Calculated properties

r²SCAN run on In7P2Sb5 (Cm, monoclinic), neutral Vac_In defect (site 7 of 7), 42-atom host supercell finished: avg. 1NN radial relaxation around the defect (+ outward, − inward) = -0.347 Å, largest displacement magnitude among host-lattice atoms = 0.477 Å
rVV10 run on Mo3VS4Te4 (Imm2), neutral Te vacancy (next to 1 Mo and 2 V), 24-atom cell finished: avg. 1NN radial relaxation around the defect (+ outward, − inward) = 0.070 Å, largest displacement magnitude among host-lattice atoms = 0.161 Å
r²SCAN run on GaAl3P2As2 (Cmm2, orthorhombic), neutral P_As defect, 32-atom host supercell finished: avg. 1NN radial relaxation around the defect (+ outward, − inward) = -0.059 Å, largest displacement magnitude among host-lattice atoms = 0.060 Å
r²SCAN run on SrRu2P2 (I4/mmm, tetragonal), neutral Ru_P defect, 25-atom host supercell finished: avg. 1NN radial relaxation around the defect (+ outward, − inward) = -0.096 Å, largest displacement magnitude among host-lattice atoms = 0.279 Å
GGA-PBEsol run on CuMn2InSe4 (I-42m, tetragonal), neutral Mn_Se defect, 32-atom host supercell finished: avg. 1NN radial relaxation around the defect (+ outward, − inward) = -0.660 Å, largest displacement magnitude among host-lattice atoms = 0.846 Å
r²SCAN run on Ge5Si3 (Pm), neutral Si vacancy (site 2 of 3), 32-atom cell finished: avg. 1NN radial relaxation around the defect (+ outward, − inward) = -0.188 Å, largest displacement magnitude among host-lattice atoms = 0.293 Å
GGA-PBEsol run on Pt5NiGeSi2 (Cm, monoclinic), neutral Vac_Pt defect (11-fold site), 27-atom host supercell finished: avg. 1NN radial relaxation around the defect (+ outward, − inward) = -0.002 Å, largest displacement magnitude among host-lattice atoms = 0.614 Å
rVV10 run on Sn3Ge5Se5Te3 (Pm, monoclinic), neutral Vac_Sn defect (next to 2 Se and 1 Te), 32-atom host supercell finished: avg. 1NN radial relaxation around the defect (+ outward, − inward) = 0.148 Å, largest displacement magnitude among host-lattice atoms = 0.396 Å